First-principles data

Ir2ZnAl (P4/mmm), Ag substituting for Ir, 1 in 16; PET-OMat-S (machine-learned potential); substitutional energy: 0.84 eV
ZnAlAsS (Cm); HSE; theoretical band-gap energy: 2.23 eV